{"formula": "beta-manganese dioxide", "xc": "r2SCAN meta-GGA", "G-modulus [GPa]": 119, "Young's modulus (Y) [GPa]": 308}
{"formula": "tetragonal Hf4TaN4", "sg": "I4/m, tetragonal", "xc": "r2SCAN meta-GGA", "G-modulus [GPa]": 158, "Young's modulus (Y) [GPa]": 395}
{"formula": "pyrochlore Y2Hf2O7", "sg": "Fd-3m", "xc": "r2SCAN meta-GGA", "G-modulus [GPa]": 103, "Young's modulus (Y) [GPa]": 260}
{"formula": "monoclinic ordered CsTe0.5Se1.5", "sg": "P2_1/c, monoclinic", "xc": "r2SCAN+rVV10", "G-modulus [GPa]": 5, "Young's modulus (Y) [GPa]": 13}
{"formula": "rhombohedral RbK2Au3P2", "sg": "R-3m, rhombohedral", "xc": "r2SCAN+rVV10", "G-modulus [GPa]": 12, "Young's modulus (Y) [GPa]": 33}
{"formula": "orthorhombic BaCuVO3(PO4)", "sg": "Pnma, orthorhombic", "xc": "r2SCAN+U", "G-modulus [GPa]": 38, "Young's modulus (Y) [GPa]": 99}
{"formula": "monoclinic Li2Er2B2SeO10", "sg": "P2_1/c, monoclinic", "xc": "r2SCAN meta-GGA", "G-modulus [GPa]": 54, "Young's modulus (Y) [GPa]": 136}
{"formula": "monoclinic ordered MoSe0.5S1.5", "sg": "P2_1/m, monoclinic", "xc": "r2SCAN+rVV10", "G-modulus [GPa]": 38, "Young's modulus (Y) [GPa]": 92}
{"formula": "hexagonal BaBi2O(BO3)2", "sg": "P6_3/m, hexagonal", "xc": "r2SCAN+rVV10", "G-modulus [GPa]": 28, "Young's modulus (Y) [GPa]": 74}
{"formula": "orthorhombic ordered Sn0.5Ge0.5O2", "sg": "Cmmm, orthorhombic", "xc": "r2SCAN+rVV10", "G-modulus [GPa]": 118, "Young's modulus (Y) [GPa]": 303}
{"formula": "SrCaAl4", "sg": "F-43m", "xc": "r2SCAN meta-GGA", "G-modulus [GPa]": 41, "Young's modulus (Y) [GPa]": 99}
{"formula": "L12 Ni3Sn", "xc": "r2SCAN meta-GGA", "G-modulus [GPa]": 86, "Young's modulus (Y) [GPa]": 223}
{"formula": "monoclinic La3SmCr4O12", "sg": "Pm, monoclinic", "xc": "r2SCAN+U", "G-modulus [GPa]": 100, "Young's modulus (Y) [GPa]": 255}
{"formula": "monoclinic ScGaO3", "sg": "C2/m, monoclinic", "xc": "r2SCAN meta-GGA", "G-modulus [GPa]": 71, "Young's modulus (Y) [GPa]": 185}
{"formula": "tetragonal Sr2MnO4", "sg": "I4/mmm, tetragonal", "xc": "r2SCAN meta-GGA", "G-modulus [GPa]": 85, "Young's modulus (Y) [GPa]": 211}
{"formula": "orthorhombic TaW5", "sg": "Cmmm, orthorhombic", "xc": "r2SCAN meta-GGA", "G-modulus [GPa]": 142, "Young's modulus (Y) [GPa]": 367}
{"formula": "cubic Cu3TiS4", "sg": "P-43m, cubic", "xc": "r2SCAN meta-GGA", "G-modulus [GPa]": 16, "Young's modulus (Y) [GPa]": 43}
{"formula": "Sc2AsS", "sg": "R-3m", "xc": "r2SCAN meta-GGA", "G-modulus [GPa]": 66, "Young's modulus (Y) [GPa]": 161}
{"formula": "tetragonal Ba3Sn2O7", "sg": "I4/mmm, tetragonal", "xc": "r2SCAN meta-GGA", "G-modulus [GPa]": 69, "Young's modulus (Y) [GPa]": 174}
{"formula": "SmZnPO", "sg": "R-3m", "xc": "r2SCAN meta-GGA", "G-modulus [GPa]": 60, "Young's modulus (Y) [GPa]": 151}
{"formula": "hexagonal ThCoSn", "sg": "P-62m, hexagonal", "xc": "r2SCAN meta-GGA", "G-modulus [GPa]": 52, "Young's modulus (Y) [GPa]": 136}
{"formula": "Th2C2As", "sg": "C2/m", "xc": "r2SCAN meta-GGA", "G-modulus [GPa]": 56, "Young's modulus (Y) [GPa]": 144}
{"formula": "tetragonal TlSr4O5", "sg": "I4/m, tetragonal", "xc": "r2SCAN+rVV10", "G-modulus [GPa]": 52, "Young's modulus (Y) [GPa]": 132}
{"formula": "trigonal Ag2CrO2", "sg": "P-3m1, trigonal", "xc": "r2SCAN meta-GGA", "G-modulus [GPa]": 44, "Young's modulus (Y) [GPa]": 119}
{"formula": "ZrNb5C4", "sg": "C2/m", "xc": "r2SCAN meta-GGA", "G-modulus [GPa]": 108, "Young's modulus (Y) [GPa]": 281}
{"formula": "orthorhombic Dy2VO5", "sg": "Pnma, orthorhombic", "xc": "r2SCAN+U", "G-modulus [GPa]": 73, "Young's modulus (Y) [GPa]": 188}
{"formula": "tetragonal KBaBi2O6", "sg": "I-42m, tetragonal", "xc": "r2SCAN meta-GGA", "G-modulus [GPa]": 70, "Young's modulus (Y) [GPa]": 176}
{"formula": "tetragonal ScTiSn", "sg": "P4/nmm, tetragonal", "xc": "r2SCAN meta-GGA", "G-modulus [GPa]": 42, "Young's modulus (Y) [GPa]": 108}
{"formula": "Ra3Co(CN)3", "sg": "P63/m", "xc": "r2SCAN meta-GGA", "G-modulus [GPa]": 23, "Young's modulus (Y) [GPa]": 59}
{"formula": "orthorhombic strontium orthoborate (Sr3(BO3)2)", "sg": "Pnnm, orthorhombic", "xc": "r2SCAN meta-GGA", "G-modulus [GPa]": 34, "Young's modulus (Y) [GPa]": 91}
{"formula": "tetragonal MgTi2O4", "sg": "I4_1/a, tetragonal", "xc": "r2SCAN+U", "G-modulus [GPa]": 66, "Young's modulus (Y) [GPa]": 176}
{"formula": "tetragonal Fe3B", "sg": "I-4", "measured": "Fe3B (amorphous): Young's modulus 175.5 GPa (293 K)", "xc": "r2SCAN meta-GGA", "G-modulus [GPa]": 95, "Young's modulus (Y) [GPa]": 245}